DFT results

HISS gives tin on the indium site with added hydrogen near the interface of a-HfO2 on a-In2O3 (distance from interface 1 into the amorphous In2O3: 0.3 Å) (remark: one site in one model; one charge is only metastable; the glass itself may hold the carrier; its depth differs with its charge; the same calculation in HSE06 missed its lab check) a thermodynamic transition level ε(+2/0) relative to the valence band maximum of amorphous In2O3 of 3.65 eV.